## YPd5As (space group P4/mmm)
r2SCAN results
real part of the dielectric constant at a wavelength of 633 nm: -1.1
Im(ε) at 633 nm: 30

## TiV2Al4 (space group I4/mmm, no. 139)
r2SCAN results
remark: metallic, and in good metals electrons carry most of the heat
B/G: 1.40
v_l: 8.13 km s⁻¹
transverse wave speed c_T: 4.92 km s⁻¹
average speed of sound: 5.44 km s⁻¹
Debye temperature θ_D: 654 K
minimum lattice thermal conductivity κ_min: 1.6 W/(m·K)

## Sr2CeHgS5 (space group Cmc21)
r²SCAN+rVV10 results
enthalpy of formation: -1.82 eV atom⁻¹

## Na3Sc3HfO8 (space group R-3m)
r2SCAN results
cohesive energy including spin-orbit coupling: 6.15 eV atom⁻¹